Computed values

Crystal	Space group	Case	Method	Remark	Result
Cu₁₆Ga₁₆Te₁₆SeS₁₅	P1, triclinic	-	r²SCANh	-	computed band gap 1.6 eV
CrRh6Ga5	Cmmm	-	r²SCAN	the magnetic order is undecided	net moment 0.3 μB per atom
In2SbTe	P4/mmm	(210) surface	r²SCAN+rVV10	-	surface energy 0.5 J/m²
BaGd2Se6	Immm	-	r²SCAN	-	density 5.99 g/cm³; energy above competing phases 46 meV/atom; cohesive energy 4.53 eV/atom